First-principles data

Cl-terminated Si(100)-(2×1) (one Cl per dimer atom), one impact of a neutral 50 eV Ar atom, incident at 75° from the normal, on a line that passes 1.52 Å from Cl 1.9 Å above the top and 0.90 Å from Cl 1.9 Å above the top, slab at 0 K, depths below the host's highest atom, negative above it
functional: r²SCAN molecular dynamics
remark: one trajectory, not a mean
projectile–nearest-atom separation at 0.8 fs: 3.74 angstrom
projectile–nearest-atom separation at 5 fs: 3.61 angstrom
projectile–nearest-atom separation at 9.2 fs: 3.59 angstrom
projectile–nearest-atom separation at 13.4 fs: 3.63 angstrom
projectile–nearest-atom separation at 17.6 fs: 3.23 angstrom
projectile–nearest-atom separation at 21.7 fs: 2.92 angstrom

graphite cut parallel to the (0001) plane, one impact of a neutral 14 eV Ar atom, impact at 45° to the surface normal on a slab at 0 K, incoming line at perpendicular distances of 1.90 and 0.92 Å from two uppermost C atoms, depth positive below the highest host atom and negative above
functional: r²SCAN molecular dynamics
remark: one trajectory, not a mean
projectile–nearest-atom separation at 1.3 fs: 3.46 angstrom
projectile–nearest-atom separation at 9.2 fs: 2.94 angstrom
projectile–nearest-atom separation at 17.2 fs: 2.50 angstrom
projectile–nearest-atom separation at 25.5 fs: 2.20 angstrom
projectile–nearest-atom separation at 35 fs: 2.01 angstrom
projectile–nearest-atom separation at 46.4 fs: 2.30 angstrom

bare (111) face of Pt, one impact of a neutral 6.8 eV Xe atom, impact at 30° to the surface normal on a slab at 0 K, incoming line at perpendicular distances of 2.00 and 1.15 Å from two uppermost Pt atoms, depth positive below the highest host atom and negative above
functional: r²SCAN molecular dynamics
remark: one trajectory, not a mean
projectile–nearest-atom separation at 1.3 fs: 4.47 angstrom
projectile–nearest-atom separation at 24 fs: 3.83 angstrom
projectile–nearest-atom separation at 44.4 fs: 3.29 angstrom
projectile–nearest-atom separation at 64.9 fs: 2.80 angstrom
projectile–nearest-atom separation at 86.4 fs: 2.41 angstrom
projectile–nearest-atom separation at 118.7 fs: 2.22 angstrom

clean (-111) surface of monoclinic HfO2, one impact of a neutral 50 eV Ar atom, incident along the normal, aimed at a point 0.1 Å from the middle of the widest gap between the top atoms, on a line that passes 0.30 Å from O 2.0 Å below the top and 1.78 Å from Hf 1.5 Å below the top, slab at 0 K, depths below the host's highest atom, negative above it
functional: r²SCAN molecular dynamics
remark: one trajectory, not a mean
projectile–nearest-atom separation at 0.8 fs: 3.46 angstrom
projectile–nearest-atom separation at 5 fs: 3.01 angstrom
projectile–nearest-atom separation at 9.2 fs: 2.64 angstrom
projectile–nearest-atom separation at 13.4 fs: 2.41 angstrom
projectile–nearest-atom separation at 17.7 fs: 1.99 angstrom
projectile–nearest-atom separation at 22.5 fs: 1.49 angstrom

bare Mo(110), one impact of a neutral 25 eV F atom, incident along the normal, on a line that passes 0.87 Å from Mo at the top and 0.84 Å from Mo 2.1 Å below the top, slab at 0 K, depths below the host's highest atom, negative above it
functional: r²SCAN molecular dynamics
remark: one trajectory, not a mean
projectile–nearest-atom separation at 0.5 fs: 3.04 angstrom
projectile–nearest-atom separation at 4.3 fs: 2.44 angstrom
projectile–nearest-atom separation at 7.9 fs: 1.86 angstrom
projectile–nearest-atom separation at 11.8 fs: 1.36 angstrom
projectile–nearest-atom separation at 13.2 fs: 1.29 angstrom
projectile–nearest-atom separation at 17 fs: 1.57 angstrom

bare (100) face of W, one impact of a neutral 25 eV He atom, incident along the normal, on a line that passes 0.35 Å from W 1.5 Å below the top and 1.87 Å from W 3.1 Å below the top, slab at 0 K, depths below the host's highest atom, negative above it
functional: r²SCAN molecular dynamics
remark: one trajectory, not a mean
projectile–nearest-atom separation at 0.4 fs: 3.50 angstrom
projectile–nearest-atom separation at 2.3 fs: 3.01 angstrom
projectile–nearest-atom separation at 4.1 fs: 2.59 angstrom
projectile–nearest-atom separation at 6.1 fs: 2.28 angstrom
projectile–nearest-atom separation at 8.1 fs: 1.71 angstrom
projectile–nearest-atom separation at 10.2 fs: 1.12 angstrom

MoS2 in the monolayer limit, one impact of a neutral 15 eV Ar atom, incident along the normal, aimed at a point 0.1 Å from the highest atom, which is S, on a line that passes 0.10 Å from S at the top and 1.73 Å from Mo 1.6 Å below the top, slab at 0 K, depths below the host's highest atom, negative above it
functional: r²SCAN molecular dynamics
remark: one trajectory, not a mean
projectile–nearest-atom separation at 94.8 fs: 2.97 angstrom
projectile–nearest-atom separation at 124.6 fs: 3.47 angstrom
projectile–nearest-atom separation at 150 fs: 4.18 angstrom

bare (0001) face of Ru, one impact of a neutral 25 eV Cl atom, at normal incidence, aiming point 0.1 Å from the highest Ru atom, line of incidence 0.10 Å from surface Ru and 1.48 Å from Ru at a depth of 2.0 Å, substrate at 0 K, depths relative to the highest substrate atom, positive into the substrate
functional: r²SCAN molecular dynamics
remark: one trajectory, not a mean
projectile–nearest-atom separation at 38.6 fs: 3.29 angstrom